NaInS2 (R-3m), on the lattice of NaBiS2 / MACE-MPA-0 (machine-learned potential) / lowest zone-center optical phonon frequency (negative if imaginary): 86.88 1/cm
ordered Si0.5Ge0.5 (I-4m2), under biaxial strain of -1.6% in the (001) plane / GFN1-xTB (tight binding) / lowest zone-center optical phonon frequency (negative if imaginary): 70.35 1/cm
RbPF6 (R-3) / DFT (PBEsol) / lowest zone-center optical phonon frequency (negative if imaginary): 26.65 1/cm / average high-frequency dielectric constant: 1.911 / directionally averaged long-wavelength refractive index: 1.383 / birefringence Δn (n_e − n_o): 0.015
ordered Sn0.25Ge0.25Si0.5O2 (C2) / SevenNet-0 (machine-learned potential) / lowest zone-center optical phonon frequency (negative if imaginary): 61.22 1/cm
GeSi7 (Pmm2) / GFN1-xTB (tight binding) / lowest zone-center optical phonon frequency (negative if imaginary): 92.27 1/cm
W5S6Se4 (Cm) / GFN1-xTB (tight binding) / lowest zone-center optical phonon frequency (negative if imaginary): 63.43 1/cm
Mg4CdO5 (Immm), at 2 GPa / DFT (PBEsol) / lowest zone-center optical phonon frequency (negative if imaginary): 106.6 1/cm
La2BiAl3O9 (Cmmm) / DFT (PBE) / lowest zone-center optical phonon frequency (negative if imaginary): -95.46 1/cm
TiTaC (P3m1) / PET-OMat-S (machine-learned potential) / lowest zone-center optical phonon frequency (negative if imaginary): 189.8 1/cm
NbTaC2 (P4/mmm) / DFT (PBEsol) / lowest zone-center optical phonon frequency (negative if imaginary): 183.7 1/cm
VGeO4 (Cmmm) / PET-OMat-S (machine-learned potential) / lowest zone-center optical phonon frequency (negative if imaginary): 134.3 1/cm
CuCd (Pm-3m), +1.5% biaxial strain in the (001) plane / optB88-vdW / lowest zone-center optical phonon frequency (negative if imaginary): 143.5 1/cm
ordered AlP0.5As0.25Sb0.25 (P-42m), under uniaxial strain of -1.2% in the [110] direction / MACE-MPA-0 (machine-learned potential) / lowest zone-center optical phonon frequency (negative if imaginary): 87.80 1/cm
K2PdCl4 (P4/mmm), under biaxial strain of +1.5% in the (001) plane, other dimensions fixed / r2SCAN meta-GGA / lowest zone-center optical phonon frequency (negative if imaginary): 83.01 1/cm
SnSi5 (C2/m) / GFN1-xTB (tight binding) / lowest zone-center optical phonon frequency (negative if imaginary): 46.85 1/cm
ordered Ta0.5Nb0.5Co3 (Fm-3m) / MACE-MPA-0 (machine-learned potential) / lowest zone-center optical phonon frequency (negative if imaginary): 77.96 1/cm
Ga2AlP2As (P3m1) / DFT (PBE) / lowest zone-center optical phonon frequency (negative if imaginary): 45.25 1/cm
ordered CuIn0.5Al0.5Te2 (I-4) / SevenNet-l3i5+D3(BJ) (machine-learned potential) / lowest zone-center optical phonon frequency (negative if imaginary): 50.14 1/cm
alpha-GeTe, under biaxial strain of +1.6% in the (0001) plane / PET-MAD-S 1.6 (machine-learned potential) / lowest zone-center optical phonon frequency (negative if imaginary): 94.86 1/cm
MoRu (P-6m2) / DFT (PBE) / lowest zone-center optical phonon frequency (negative if imaginary): 132.5 1/cm
HfMoN2 (P-3m1) / DFT (PBE) / lowest zone-center optical phonon frequency (negative if imaginary): 147.2 1/cm
TiRuO3 (R3c) / MACE-MPA-0 (machine-learned potential) / lowest zone-center optical phonon frequency (negative if imaginary): -97.59 1/cm
purple plague (AuAl2) (Fm-3m), +1% uniaxial strain along [111], other dimensions held / optB88-vdW / lowest zone-center optical phonon frequency (negative if imaginary): 206.3 1/cm
EuGe2-type CaSi2 (P-3m1), under biaxial strain of -2.25% in the (11-20) plane, other dimensions fixed / DFT (PBEsol) / lowest zone-center optical phonon frequency (negative if imaginary): 199.2 1/cm
tetragonal CsO2, under biaxial strain of -1.2% in the (001) plane / DFT (PBEsol) / lowest zone-center optical phonon frequency (negative if imaginary): 142.0 1/cm
ordered Zn0.5Hg0.5I2 (P-4m2), uniaxially strained by -2.4% along [100], zero transverse strain / PBE+D3(BJ) / lowest zone-center optical phonon frequency (negative if imaginary): 12.45 1/cm / average high-frequency dielectric constant: 5.501
Al6P5As (P-4m2) / DFT (PBEsol) / lowest zone-center optical phonon frequency (negative if imaginary): 76.46 1/cm / average high-frequency dielectric constant: 8.518
ordered CdS0.125Se0.125Te0.75 (Pmm2) / PET-OMAD-S (machine-learned potential) / lowest zone-center optical phonon frequency (negative if imaginary): 19.58 1/cm
MnRh2Ti (Fm-3m) / PET-OMat-S (machine-learned potential) / lowest zone-center optical phonon frequency (negative if imaginary): 154.3 1/cm
TiSiO4 (P2), under uniaxial strain of -3% in the [001] direction / SevenNet-l3i5 (machine-learned potential) / lowest zone-center optical phonon frequency (negative if imaginary): 17.99 1/cm
ordered In0.5Ga0.5P (P3m1), under biaxial strain of +1.5% in the (0001) plane / DFT (PBE) / lowest zone-center optical phonon frequency (negative if imaginary): 47.11 1/cm
L12 TiPt3, under biaxial strain of +2.4% in the (001) plane / MEAM (force field) / lowest zone-center optical phonon frequency (negative if imaginary): 109.8 1/cm